Computed values

With GFN1-xTB (tight binding), we obtain for zincblende BP ((001)-plane biaxial strain: +1.5%) a strain energy of 5.562 meV atom⁻¹ and a mean in-plane normal stress in the tension-positive convention of 4.859 GPa.